compound, case, method, remark, result
4H-carborundum, "point defect Pt_Si, 4H polytype, charge -2, spin 1, on the hexagonal site of Si, about C3v symmetry, nucleus: C with 4 Si at 1.87 to 1.90 Å, 4.78 Å from the atom with the most spin, mean of 6 alike", HSE, the ground state is unsure, "carbon-13 contact hyperfine coupling 9.52 MHz; dipolar part of the ¹³C hyperfine interaction, (A∥ − A_iso)/2 1.41 MHz; Voronoi spin population of the atom 0.025 electrons; spin-up minus spin-down s occupation in the atom's PAW sphere 0.003 electrons; net p-electron spin within the atom's projector augmented-wave sphere 0.014 electrons"
cubic diamond (carbon), "nearest-neighbor Al_C–C_i pair, charge 0, spin 1/2, about C1 symmetry, nucleus: C with 4 C at 1.48 to 1.60 Å, 2.16 Å from the atom with the most spin", PBEsol on HSE06 geometries, -, "carbon-13 contact hyperfine coupling 56.6 MHz; dipolar part of the ¹³C hyperfine interaction, (A∥ − A_iso)/2 5.60 MHz; Voronoi spin population of the atom 0.044 electrons"